Simulation summary

Q: What does ωB97X-D3(BJ) give for gaseous NbCl5(py)⁺ (doublet, cation of: pentachloro(pyridine)niobium)?
A: The widest Cl–Nb–N angle is 172 degrees.